Relaxed structures from a DFT study of these cases:
- an O vacancy with 2 N in place of 2 O beside it near the interface of Al2O3 on cation-terminated In0.5Ga0.5As(001)
- an O vacancy near the interface of Al2O3 on cation-terminated In0.5Ga0.5As(001)

They can include metastable forms and reference structures, such as a clean host or a free molecule. Learned potentials proposed many of the starting structures, and made any amorphous part.

A periodic cell (Al58As48Ga28H2In28N2O95, charge +1, net moment 1 μB), relaxed in HSE06:
261
Lattice="11.849 0 0 0 11.7451 0 0.4268 0.5867 31.418" pbc="T T T"
In 6.519 5.615 0.043
In 0.498 0.076 0.112
Ga 9.072 3.1 0.067
O 7.894 10.6 0.113
Ga 2.668 3.279 0.228
In 11.423 6.609 0.303
In 6.153 0.052 0.441
Ga 8.978 9.272 0.838
Ga 2.941 9.168 0.88
As 4.401 4.715 1.525
As 10.266 4.685 1.647
As 7.656 1.799 1.666
As 1.707 1.666 1.843
As 1.56 7.471 1.845
As 7.551 7.461 1.755
As 10.564 10.761 1.897
As 4.469 10.629 2.021
In 0.079 3.231 3.122
In 5.958 3.27 3.094
Ga 9.053 0.375 3.235
Ga 3.135 6.084 3.193
Ga 8.921 6.074 3.243
In 6.045 8.97 3.302
In 0.114 9.121 3.341
Ga 3.054 0.355 3.407
As 1.721 4.643 4.643
As 7.677 10.551 4.644
As 4.506 1.809 4.739
As 10.357 1.85 4.72
As 7.557 4.642 4.702
As 4.378 7.598 4.737
As 10.335 7.576 4.69
As 1.723 10.562 4.803
In 6.09 0.267 6.149
In 0.145 6.144 6.126
In 0.093 0.338 6.174
Ga 3.085 3.239 6.173
Ga 8.978 3.253 6.187
In 6.027 6.16 6.178
Ga 3.078 9.098 6.232
Ga 9.01 9.093 6.151
As 7.649 1.76 7.647
As 10.382 4.71 7.635
As 7.628 7.651 7.638
As 4.475 10.577 7.649
As 10.37 10.576 7.629
As 1.717 1.78 7.652
As 4.441 4.701 7.656
As 1.699 7.62 7.651
Ga 3.101 0.31 9.097
Ga 9.024 0.306 9.102
In 11.969 3.246 9.124
In 6.07 3.252 9.102
Ga 3.084 6.173 9.103
Ga 9.028 6.196 9.085
In 6.044 9.11 9.133
In 11.967 9.117 9.099
As 4.485 1.782 10.562
As 10.391 1.762 10.603
As 1.711 4.745 10.584
As 7.664 4.743 10.575
As 4.455 7.61 10.597
As 10.387 7.647 10.586
As 1.724 10.582 10.565
As 7.646 10.601 10.571
In 6.101 0.359 12.048
Ga 3.122 3.278 11.98
Ga 9.039 3.285 12.035
Ga 3.074 9.094 12.013
Ga 9.006 9.127 12.009
In 11.996 0.289 12.069
In 6.088 6.192 12.086
In 11.995 6.213 12.083
As 1.782 1.823 13.432
As 4.49 10.552 13.418
As 7.688 1.847 13.536
As 4.496 4.688 13.526
As 10.412 4.731 13.549
As 10.351 10.554 13.506
As 1.7 7.712 13.598
As 7.656 7.721 13.555
Ga 3.138 0.293 14.798
Ga 3.144 6.201 14.931
Ga 9.092 0.371 14.954
In 0.221 3.252 14.956
Ga 9.009 6.215 14.969
In 6.133 9.299 15.009
In 6.013 3.182 15.063
In 11.818 9.087 15.086
As 1.612 10.77 16.259
As 4.561 1.461 16.423
As 10.585 1.696 16.403
As 1.874 4.701 16.4
As 7.708 4.7 16.434
As 4.479 7.783 16.432
As 7.545 10.956 16.518
As 10.33 7.506 16.706
Ga 2.741 9.101 17.58
Ga 8.92 9.31 17.627
Ga 3.093 2.915 17.656
In 6.245 6.407 17.684
Ga 9.328 3.268 17.772
In 0.496 0.564 18.104
In 0.452 6.056 18.105
O 1.464 7.877 18.236
H 10.264 4.371 18.428
O 1.585 2.296 18.627
In 5.798 12.047 18.583
O 8.411 2.065 18.732
O 4.37 3.346 18.93
O 2.429 10.044 19.188
N 8.575 10.124 19.275
O 3.861 0.794 19.632
O 3.502 5.921 19.615
O 6.166 5.995 19.735
Al 1.14 8.744 19.738
N 5.44 10.284 19.698
O 0.751 4.808 19.815
Al 4.782 4.803 19.808
O 11.362 9.439 19.884
O 11.571 11.917 19.986
Al 1.204 3.133 20.117
Al 3.73 10.823 20.16
Al 10.166 10.786 20.171
Al 8.288 1.771 20.4
O 6.527 1.435 20.541
Al 7.008 9.992 20.541
Al 4.366 2.244 20.568
O 11.881 7.214 20.552
O 11.506 2.651 20.837
Al 3.162 6.816 21.011
O 2.34 8.324 21.012
O 9.452 0.595 21.141
O 2.72 3.151 21.145
O 5.36 3.768 21.114
Al 0.449 5.718 21.277
Al 6.244 6.819 21.349
O 7.183 8.33 21.304
O 8.637 3.307 21.364
Al 10.933 8.484 21.422
O 9.532 9.721 21.531
Al 11.426 0.971 21.672
Al 6.933 3.797 21.938
O 3.059 10.697 21.872
O 7.258 11.117 21.949
Al 10.354 3.427 21.959
O 4.6 6.919 22.011
O 4.431 1.206 22.12
O 2.098 5.756 22.067
Al 6.147 0.775 22.318
O 1.283 1.086 22.341
O 10.97 5.055 22.256
O 6.987 5.536 22.355
O 9.854 7.462 22.479
Al 2.15 9.274 22.528
Al 2.82 4.159 22.601
Al 8.448 8.575 22.615
O 0.333 9.082 22.561
Al 2.924 0.509 22.749
Al 9.04 11.297 22.756
O 6.74 2.441 23.009
O 10.939 11.448 22.962
O 10.958 2.334 23.223
O 4.165 4.726 23.564
Al 10.239 6.131 23.561
O 1.45 3.789 23.677
O 2.91 8.115 23.675
Al 1.014 2.061 23.827
Al 3.809 6.568 23.759
O 8.702 9.882 23.83
O 8.862 0.988 23.861
O 7.58 7.68 23.928
Al 11.819 10.244 23.872
Al 7.239 5.99 24.078
O 8.934 5.174 24.24
O 1.761 10.3 24.169
O 2.783 1.379 24.309
O 6.192 12.108 24.252
Al 7.358 1.652 24.43
O 11.735 6.419 24.487
Al 1.109 5.157 24.811
O 5.265 6.73 24.751
Al 10.25 1.621 24.888
O 6.745 4.681 25.148
O 12.042 1.383 25.208
Al 4.969 4.699 25.22
O 2.658 5.854 25.221
Al 8.186 8.899 25.197
Al 2.404 8.962 25.151
O 11.042 9.553 25.291
O 6.355 9.512 25.423
O 9.49 7.527 25.577
Al 8.509 4.084 25.686
O 10.228 3.325 25.784
Al 11.404 7.79 25.785
Al 6.063 11.216 25.782
Al 3.681 1.483 25.852
O 7.855 2.427 25.877
O 4.561 3.067 25.928
Al 5.401 8.12 25.91
O 1.261 8.272 26.27
O 3.738 8.695 26.254
O 9.729 12.205 26.266
O 0.998 4.306 26.351
O 4.564 11.817 26.45
Al 10.277 10.486 26.735
Al 0.719 1.018 26.823
O 8.601 9.654 26.767
O 4.504 5.361 26.918
Al 2.611 5.066 27.042
O 2.372 1.47 27.082
Al 11.383 3.631 27.117
O 11.131 6.536 27.092
Al 9.368 6.61 27.081
O 6.562 7.428 27.094
O 12.081 11.158 27.103
O 8.652 5.025 27.216
O 6.928 12.016 27.163
Al 8.428 1.259 27.328
Al 2.612 8.053 27.643
Al 4.831 3.656 27.716
O 11.533 2.024 27.868
O 1.918 6.409 28.002
Al 7.628 8.795 28.087
O 3.086 3.77 28.205
Al 5.571 6.32 28.161
O 10.842 9.398 28.217
Al 5.433 12.097 28.326
O 4.899 2.068 28.408
O 8.584 2.658 28.429
O 6.203 4.614 28.492
Al 12.107 6.16 28.482
O 8.862 7.422 28.498
O 4.159 7.529 28.469
O 6.071 9.665 28.477
Al 12.236 10.352 28.63
Al 3.072 1.913 28.725
Al 7.934 4.217 28.71
O 11.72 4.452 28.708
O 1.982 9.491 28.715
O 9.254 12.061 28.814
O 3.726 11.866 29.092
Al 10.663 1.273 29.256
Al 10.004 8.439 29.476
Al 5.202 8.539 29.467
O 8.465 9.489 29.536
O 11.449 7.153 29.709
O 6.199 7.096 29.768
Al 3.052 10.459 29.771
Al 8.086 11.151 29.773
O 11.793 11.681 29.761
O 6.528 12.019 29.812
O 1.707 2.07 29.893
Al 0.629 3.478 30.022
O 8.297 4.72 30.424
O 10.867 2.613 30.537
O 4.197 9.372 30.608
H 4.137 3.22 30.671
O 1.489 4.587 31.057
O 10.467 8.793 31.189
O 2.191 10.788 31.261

A periodic cell (Al58As48Ga28H2In28N2O95), relaxed in HSE06:
261
Lattice="11.849 0 0 0 11.7451 0 0.4268 0.5867 31.418" pbc="T T T"
In 6.494 5.643 0.037
In 0.493 0.083 0.121
Ga 9.056 3.116 0.061
O 7.897 10.614 0.109
Ga 2.667 3.287 0.233
In 11.403 6.631 0.292
In 6.152 0.06 0.453
Ga 8.974 9.287 0.846
Ga 2.941 9.171 0.876
As 4.409 4.713 1.537
As 10.277 4.687 1.641
As 7.668 1.802 1.675
As 1.721 1.667 1.849
As 1.566 7.467 1.838
As 7.559 7.465 1.764
As 10.574 10.758 1.91
As 4.479 10.617 2.027
In 0.097 3.237 3.137
In 5.98 3.277 3.115
Ga 3.149 6.086 3.21
Ga 9.073 0.376 3.258
Ga 8.941 6.073 3.252
In 6.066 8.975 3.331
Ga 3.075 0.352 3.418
In 0.139 9.118 3.355
As 10.392 1.844 4.739
As 1.75 4.635 4.665
As 7.592 4.636 4.719
As 10.371 7.561 4.702
As 7.71 10.545 4.674
As 4.537 1.797 4.75
As 4.408 7.586 4.759
As 1.755 10.552 4.818
In 0.135 0.328 6.205
In 6.123 0.266 6.188
Ga 3.125 3.226 6.202
Ga 9.018 3.246 6.219
In 0.183 6.14 6.165
In 6.07 6.152 6.212
Ga 9.058 9.075 6.181
Ga 3.116 9.092 6.265
As 7.699 1.747 7.68
As 1.771 1.758 7.682
As 4.498 4.676 7.682
As 10.431 4.695 7.669
As 1.751 7.607 7.687
As 7.686 7.63 7.669
As 10.434 10.544 7.657
As 4.522 10.56 7.683
Ga 9.077 0.268 9.13
Ga 3.155 6.158 9.141
Ga 9.089 6.178 9.147
Ga 3.156 0.291 9.157
In 0.175 3.225 9.163
In 6.132 3.242 9.161
In 0.19 9.106 9.169
In 6.113 9.099 9.171
As 4.566 1.747 10.611
As 10.453 1.707 10.614
As 1.783 4.72 10.601
As 7.732 4.722 10.638
As 4.555 7.58 10.626
As 10.442 7.646 10.644
As 1.818 10.549 10.646
As 7.713 10.578 10.617
Ga 3.206 3.267 12.014
In 0.184 0.242 12.128
In 6.174 0.318 12.13
Ga 9.103 3.204 12.071
In 0.235 6.203 12.109
Ga 3.226 9.064 12.095
Ga 9.048 9.107 12.109
In 6.193 6.211 12.178
As 1.872 1.767 13.425
As 4.588 4.671 13.549
As 10.495 4.665 13.499
As 7.748 1.797 13.626
As 1.832 7.671 13.606
As 4.693 10.458 13.563
As 10.38 10.548 13.611
As 7.742 7.723 13.699
Ga 3.232 11.974 14.787
In 0.324 3.237 14.913
Ga 9.107 6.071 14.987
Ga 3.324 6.233 14.997
Ga 9.153 0.381 15.132
In 6.098 3.203 15.135
In 11.938 9.036 15.066
In 6.33 9.306 15.384
As 1.698 10.727 16.245
As 2.01 4.641 16.34
As 4.619 1.419 16.409
As 10.655 1.8 16.42
As 7.683 4.764 16.506
As 10.563 7.341 16.55
As 4.616 7.682 16.613
As 7.837 11.104 17.101
Ga 3.108 2.849 17.619
Ga 2.8 9.032 17.581
Ga 9.303 3.356 17.749
In 6.802 6.85 17.924
Ga 8.868 8.526 17.885
In 0.492 0.534 18.011
In 0.548 5.965 17.978
O 1.509 7.809 18.229
N 8.971 10.331 18.378
H 10.255 4.384 18.494
O 1.586 2.261 18.607
In 5.756 12.054 18.641
O 8.391 2.117 18.691
O 4.338 3.318 18.92
O 2.335 10.035 19.161
O 3.804 0.802 19.639
O 3.482 5.891 19.618
Al 4.813 4.821 19.689
Al 1.093 8.693 19.688
N 5.286 10.252 19.72
O 0.709 4.784 19.772
O 6.176 5.995 19.778
O 11.311 9.389 19.801
Al 10.075 10.727 19.872
O 11.512 11.868 19.878
Al 1.157 3.112 20.071
Al 3.588 10.838 20.135
Al 8.254 1.787 20.341
O 6.509 1.422 20.549
Al 4.266 2.292 20.544
O 11.848 7.217 20.546
O 11.461 2.602 20.818
Al 6.543 9.934 20.883
O 9.352 0.538 21.029
Al 3.113 6.796 20.989
O 2.301 8.316 20.991
O 2.649 3.142 21.139
O 5.325 3.787 21.068
Al 0.403 5.706 21.22
O 8.597 3.297 21.349
Al 10.869 8.504 21.343
O 9.37 9.69 21.307
Al 6.154 6.753 21.382
O 7.026 8.314 21.384
Al 11.394 0.877 21.528
Al 10.317 3.402 21.933
Al 6.891 3.803 21.9
O 2.984 10.71 21.863
O 2.037 5.748 22.044
O 4.525 6.919 22.03
O 7.099 11.12 22.029
O 4.358 1.251 22.11
O 10.924 5.043 22.207
Al 6.067 0.861 22.328
O 1.206 1.07 22.311
O 6.948 5.521 22.388
O 9.815 7.465 22.426
O 12.105 9.101 22.51
Al 2.077 9.268 22.495
Al 2.769 4.165 22.582
Al 8.419 8.559 22.561
Al 9.001 11.301 22.649
Al 2.855 0.526 22.732
O 10.875 11.434 22.855
O 6.691 2.481 23.012
O 10.893 2.386 23.256
Al 10.216 6.124 23.503
O 4.113 4.729 23.562
O 1.402 3.791 23.664
O 2.844 8.125 23.66
O 8.71 9.875 23.738
O 8.821 0.967 23.811
Al 0.907 2.072 23.777
Al 3.751 6.578 23.758
Al 11.751 10.261 23.82
O 7.567 7.692 23.919
Al 7.22 6.003 24.092
O 1.687 10.305 24.137
O 8.915 5.203 24.245
O 2.718 1.38 24.293
O 6.123 12.167 24.266
Al 7.339 1.662 24.404
O 11.688 6.428 24.459
O 5.224 6.752 24.733
Al 1.064 5.163 24.789
Al 10.19 1.646 24.875
Al 2.35 8.985 25.127
O 11.983 1.365 25.177
Al 4.94 4.701 25.202
O 6.719 4.704 25.169
O 2.605 5.877 25.205
Al 8.177 8.933 25.15
O 10.999 9.581 25.261
O 6.328 9.546 25.384
O 9.461 7.568 25.58
Al 8.492 4.107 25.688
Al 3.638 1.491 25.823
O 7.863 2.437 25.836
O 10.204 3.351 25.8
Al 11.362 7.806 25.761
Al 6.023 11.246 25.778
O 4.528 3.073 25.916
Al 5.37 8.151 25.878
O 3.697 8.719 26.222
O 0.968 4.322 26.338
O 1.216 8.294 26.257
O 9.686 12.224 26.252
O 4.522 11.832 26.448
O 8.566 9.694 26.728
Al 10.25 10.509 26.712
Al 0.685 1.03 26.789
O 4.466 5.374 26.895
Al 2.576 5.082 27.021
O 2.336 1.483 27.064
Al 11.365 3.648 27.118
O 11.1 6.546 27.075
Al 9.337 6.634 27.07
O 6.524 7.459 27.072
O 12.045 11.175 27.091
O 8.617 5.053 27.216
O 6.894 12.044 27.158
Al 8.398 1.282 27.32
Al 2.581 8.073 27.618
Al 4.794 3.671 27.704
O 11.513 2.035 27.855
O 1.889 6.429 27.984
Al 5.535 6.344 28.136
Al 7.599 8.834 28.054
O 3.048 3.784 28.187
O 10.81 9.416 28.197
Al 5.407 12.115 28.329
O 4.867 2.086 28.406
O 8.501 2.683 28.407
O 4.13 7.553 28.443
O 6.035 9.693 28.446
O 6.159 4.642 28.482
Al 12.079 6.18 28.466
O 8.826 7.455 28.48
Al 12.21 10.361 28.612
Al 3.039 1.923 28.708
Al 7.888 4.245 28.705
O 11.709 4.469 28.707
O 1.957 9.507 28.701
O 9.242 12.102 28.814
O 3.698 11.88 29.086
Al 10.674 1.276 29.255
Al 5.178 8.56 29.441
Al 9.971 8.464 29.46
O 8.437 9.524 29.504
O 11.42 7.171 29.694
O 6.168 7.116 29.752
Al 3.026 10.47 29.765
Al 8.079 11.184 29.772
O 11.788 11.681 29.759
O 6.511 12.033 29.816
O 1.684 2.079 29.886
Al 0.619 3.495 30.023
O 8.273 4.739 30.419
O 10.854 2.627 30.523
O 4.179 9.385 30.591
H 4.125 3.243 30.657
O 1.486 4.593 31.061
O 10.444 8.815 31.17
O 2.183 10.793 31.266

A periodic cell (Al58As48Ga28H2In28N2O95), relaxed in HSE06:
261
Lattice="11.849 0 0 0 11.7451 0 0.4268 0.5867 31.418" pbc="T T T"
In 6.496 5.633 0.036
In 0.488 0.085 0.108
Ga 9.058 3.11 0.055
O 7.896 10.612 0.096
Ga 2.66 3.283 0.227
In 11.401 6.627 0.284
In 6.153 0.057 0.441
Ga 8.971 9.284 0.835
Ga 2.939 9.175 0.872
As 4.406 4.708 1.539
As 10.276 4.685 1.64
As 7.666 1.798 1.673
As 1.715 1.665 1.847
As 1.563 7.469 1.836
As 7.558 7.463 1.763
As 10.571 10.755 1.905
As 4.481 10.618 2.025
In 0.094 3.235 3.139
In 5.977 3.272 3.115
Ga 3.145 6.086 3.209
Ga 9.071 0.371 3.258
Ga 8.939 6.072 3.252
In 6.064 8.972 3.331
Ga 3.072 0.352 3.416
In 0.133 9.117 3.355
As 10.389 1.84 4.743
As 1.745 4.635 4.67
As 7.589 4.634 4.722
As 10.366 7.561 4.709
As 7.706 10.542 4.681
As 4.532 1.797 4.755
As 4.405 7.585 4.763
As 1.751 10.551 4.819
In 0.133 0.326 6.211
In 6.119 0.264 6.192
Ga 3.121 3.226 6.21
Ga 9.014 3.243 6.222
In 0.176 6.138 6.171
In 6.065 6.149 6.217
Ga 9.053 9.072 6.193
Ga 3.111 9.091 6.267
As 7.694 1.748 7.688
As 1.766 1.757 7.694
As 4.494 4.676 7.695
As 10.423 4.692 7.679
As 1.745 7.607 7.694
As 7.679 7.623 7.683
As 10.428 10.547 7.669
As 4.517 10.559 7.69
Ga 9.073 0.274 9.143
Ga 3.148 6.16 9.149
Ga 3.155 0.289 9.167
In 0.167 3.223 9.175
In 6.129 3.241 9.174
Ga 9.08 6.167 9.165
In 0.181 9.103 9.178
In 6.105 9.097 9.18
As 4.569 1.74 10.627
As 10.442 1.717 10.639
As 1.776 4.721 10.612
As 4.542 7.585 10.642
As 7.71 10.576 10.626
As 7.727 4.708 10.672
As 10.431 7.642 10.656
As 1.808 10.551 10.656
Ga 3.203 3.265 12.017
In 0.178 0.247 12.139
Ga 9.097 3.194 12.13
In 0.22 6.195 12.121
Ga 3.208 9.067 12.111
Ga 9.04 9.108 12.121
In 6.183 0.314 12.151
In 6.181 6.213 12.19
As 1.863 1.778 13.431
As 10.482 4.686 13.548
As 4.576 4.67 13.558
As 1.806 7.673 13.619
As 4.679 10.467 13.576
As 10.387 10.537 13.624
As 7.767 1.741 13.692
As 7.728 7.73 13.712
Ga 3.223 11.991 14.794
In 0.318 3.236 14.931
Ga 9.107 6.124 15.039
Ga 3.284 6.22 14.993
In 6.108 3.206 15.126
In 11.931 9.041 15.102
Ga 9.207 0.316 15.221
In 6.273 9.261 15.393
As 1.716 10.728 16.257
As 4.586 1.476 16.399
As 1.951 4.686 16.367
As 10.702 1.764 16.461
As 7.701 4.741 16.504
As 10.482 7.459 16.647
As 4.577 7.646 16.612
As 7.751 11.032 17.168
Ga 3.094 2.914 17.624
Ga 2.813 9.037 17.601
Ga 9.345 3.347 17.745
In 6.73 6.77 17.9
In 0.478 6.014 18.017
Ga 8.671 8.523 17.999
In 0.575 0.522 18.065
O 1.497 7.836 18.232
H 10.298 4.411 18.445
In 5.686 0.373 18.605
O 1.592 2.293 18.613
O 8.444 2.11 18.687
N 8.524 10.251 18.842
O 4.343 3.33 18.924
O 2.381 10.04 19.178
O 3.481 5.905 19.619
O 3.78 0.806 19.654
Al 4.803 4.826 19.718
Al 1.101 8.718 19.698
N 5.375 10.308 19.684
O 0.723 4.809 19.785
O 6.17 5.986 19.778
O 11.301 9.405 19.786
O 11.525 11.874 19.894
Al 10.08 10.753 19.959
Al 1.168 3.136 20.082
Al 3.67 10.819 20.153
Al 8.273 1.801 20.339
O 6.515 1.458 20.499
O 11.854 7.232 20.544
Al 6.956 10.008 20.474
Al 4.277 2.292 20.557
O 11.472 2.627 20.807
O 9.413 0.587 21.047
Al 3.14 6.819 20.992
O 2.307 8.325 20.994
O 2.66 3.151 21.146
O 5.31 3.791 21.086
Al 0.424 5.73 21.235
O 7.133 8.344 21.247
O 8.608 3.32 21.336
Al 6.2 6.82 21.353
Al 10.882 8.512 21.356
O 9.427 9.724 21.363
Al 11.391 0.914 21.555
Al 10.327 3.424 21.924
Al 6.89 3.811 21.891
O 3.017 10.706 21.868
O 7.221 11.129 21.884
O 4.561 6.95 22.019
O 4.398 1.231 22.099
O 2.062 5.77 22.053
O 10.937 5.063 22.21
Al 6.116 0.799 22.257
O 1.226 1.076 22.299
O 6.954 5.539 22.358
O 9.816 7.49 22.434
Al 8.4 8.59 22.544
O 12.125 9.115 22.504
Al 2.099 9.279 22.5
Al 2.784 4.178 22.583
Al 2.882 0.533 22.712
Al 9.007 11.312 22.658
O 10.889 11.449 22.881
O 6.708 2.455 22.969
O 10.916 2.381 23.227
Al 10.214 6.145 23.502
O 4.126 4.746 23.555
O 1.411 3.802 23.657
Al 3.77 6.59 23.74
O 2.853 8.127 23.663
O 8.689 9.891 23.747
O 8.84 0.986 23.804
Al 0.936 2.076 23.769
Al 11.765 10.264 23.823
O 7.543 7.702 23.881
Al 7.229 6.005 24.061
O 1.698 10.306 24.146
O 8.918 5.202 24.227
O 6.173 12.115 24.211
O 2.734 1.397 24.272
Al 7.34 1.656 24.372
O 11.694 6.438 24.455
O 5.22 6.752 24.744
Al 1.069 5.17 24.785
Al 10.207 1.642 24.855
O 6.722 4.711 25.145
Al 8.164 8.93 25.138
Al 2.354 8.982 25.131
O 11.999 1.378 25.168
Al 4.942 4.726 25.2
O 2.613 5.872 25.21
O 11.001 9.574 25.255
O 6.327 9.532 25.393
O 9.448 7.556 25.556
Al 8.482 4.1 25.668
Al 6.033 11.241 25.747
Al 3.643 1.504 25.807
O 7.839 2.434 25.82
O 10.196 3.341 25.782
Al 11.363 7.806 25.754
O 4.529 3.088 25.906
Al 5.365 8.146 25.888
O 3.696 8.719 26.234
O 9.693 12.222 26.237
O 0.96 4.324 26.331
O 1.217 8.291 26.258
O 4.534 11.844 26.408
O 8.569 9.684 26.721
Al 10.248 10.505 26.701
Al 0.689 1.03 26.779
O 4.47 5.378 26.903
O 2.341 1.481 27.049
Al 2.576 5.082 27.014
Al 11.357 3.644 27.102
Al 9.328 6.631 27.054
O 11.092 6.551 27.066
O 6.522 7.454 27.08
O 12.047 11.174 27.082
O 6.897 12.033 27.142
O 8.616 5.046 27.2
Al 8.397 1.279 27.295
Al 2.579 8.068 27.621
Al 4.796 3.671 27.695
O 11.515 2.034 27.845
O 1.886 6.424 27.983
Al 7.598 8.829 28.046
Al 5.535 6.339 28.143
O 3.048 3.78 28.179
O 10.811 9.415 28.19
Al 5.413 12.111 28.31
O 4.869 2.082 28.391
O 8.514 2.677 28.391
O 6.037 9.69 28.45
O 6.164 4.635 28.48
Al 12.072 6.176 28.455
O 8.826 7.449 28.47
O 4.127 7.549 28.451
Al 12.209 10.361 28.604
Al 3.042 1.918 28.692
Al 7.894 4.238 28.693
O 11.7 4.465 28.695
O 1.953 9.505 28.703
O 9.24 12.093 28.797
O 3.702 11.872 29.063
Al 10.666 1.274 29.239
Al 9.971 8.459 29.45
Al 5.179 8.557 29.444
O 8.437 9.517 29.499
O 11.417 7.165 29.688
O 6.165 7.11 29.759
Al 3.028 10.47 29.758
Al 8.077 11.179 29.757
O 11.783 11.682 29.751
O 6.512 12.035 29.804
O 1.688 2.074 29.875
Al 0.618 3.49 30.005
O 8.276 4.729 30.412
O 10.853 2.621 30.514
O 4.18 9.387 30.591
H 4.127 3.242 30.657
O 1.48 4.585 31.052
O 10.442 8.809 31.164
O 2.188 10.803 31.26
